First-principles data

| Crystal | System | Theory | Remark | Molecular adsorption energy (negative if bound) [eV] |
|---|---|---|---|---|
| clean TiN(100) surface | Mo(CO)6 adsorbed on a full inhibitor layer of trichloro(propyl)silane (bound by Si(nPr)Cl3 → SiC3H7Cl2* + Cl*; 1.7 per nm²), surface cell area 1.78 nm² | optB88-vdW//r2SCAN+rVV10 | not checked against measurements | -1.14 |
| clean W(110) | tris(acetylacetonato)ruthenium adsorbed, surface cell area 1.48 nm² | rev-vdW-DF2//r2SCAN+rVV10 | this method missed its lab check on desorption; crowded by its periodic images; the adsorbed molecule has a nearly broken bond | -6.98 |